DFT results

At the PBEsol level, orthorhombic HfTa4Mo (Amm2) shows a mean density of states in a window of roughly ±0.2 eV centred on EF of 1.314 states/eV per atom.
At the EAM (force field) level, monoclinic TaNi7 (C2/m) shows a volume per atom of 11 Å^3/atom.